Calculated properties

crystal	space group	system	functional	remark	result
V5Al	C2/m	Ta substituting for V (site 2 of 3), 1 in 20	r²SCAN+SOC	-	density of states within about 0.4 eV of the Fermi level 1.014 states/eV per atom
As1 Bi1 Ni1 O5	P-1	neutral nickel on the arsenic site, supercell of 32 atoms	HSE06	doubtful	computed widest gap near the Fermi level 1.710 eV
Cu1 Mg1 Se4 Zn2 (100)	I-42m	slab thickness = 14.0 Å	r2SCAN	-	work function 5.39 eV
Hf2 Pt1 Si2 (100)	P4/mbm	slab thickness = 12.6 Å	r2SCAN	-	mean distance to the nearest neighbour 2.531 Å; distance between the film's outermost nuclei 11.56 Å; shortest distance between two atoms 2.345 Å